clean Rh(111), Hf atom (bonded to 3 N and 5 C) of intact adsorbed HfCp(NMe2)3, areal coverage of 1.01 per square nanometer by r²SCAN+rVV10 → bond length d(Hf-N) 2.17 Å, Hf-C bond length (min) 2.62 Å, longest Hf–C bond 2.65 Å, height z (z = 0 at the top heavy atom of the adsorbate-free surface) 2.7 Å
gaseous tetrakis(dimethylamido)hafnium (Hf(NMe2)4), Hf atom (bonded to 4 N), isolated molecule by r²SCAN+rVV10 → bond length d(Hf-N) 2.03 Å
am-SiO2 with a surface OH concentration of 4.1 per nm², Hf atom (in C7H11HfN; bonded to N and 5 C, and to 2 O of the surface) of the adsorbed product of the step O-H* + O-Hf(C5H5)(NMe2)2* → (O)2Hf(C5H5)(NMe2)* + HNMe2 (earlier: HfCp(NMe2)3 binds at O-H and loses NMe2 as HNMe2), areal coverage of 0.69 per square nanometer by r²SCAN+rVV10 (remark: one small patch, and a learned potential made the glass; the surface is metastable, as it has a lower form; the product may have lower forms) → bond length d(Hf-N) 2.07 Å, Hf-C bond length (min) 2.47 Å, longest Hf–C bond 2.52 Å, shortest Hf–O_surf bond distance 1.96 Å, max. Hf-O bond length (adsorbate-substrate) 2.02 Å, height z (z = 0 at the top heavy atom of the adsorbate-free surface) 0.9 Å